## tin germanide (SnGe3) in Cmcm
HSE06 results
density of states N(E) averaged over approximately E_F ± 0.4 eV: 0.023 states/eV per atom

## Fe2TlS3 in Cmcm, neutral S vacancy (4-fold site), 24-atom cell
r2SCAN results
density of states N(E) averaged over approximately E_F ± 0.4 eV: 0.563 states/eV per atom
spin polarisation near the Fermi level: 23.31 %
largest local spin magnetic moment μ_spin: 3.067 Bohr magnetons